At the binary-encounter-Bethe (BEB) theory on Hartree-Fock orbitals with an ωB97M-V threshold level, gaseous ZnEt2(py) (name: diethyl(pyridine)zinc) (remark: not checked against measurements) shows a total electron ionization cross section at 50 eV of 24.5 Å², a total electron ionization cross section at 70 eV of 26.1 Å², a total electron ionization cross section at 100 eV of 25.6 Å², a total electron ionization cross section at 200 eV of 20.7 Å², a total electron ionization cross section at 500 eV of 12.5 Å² and a total electron ionization cross section at 1000 eV of 7.72 Å².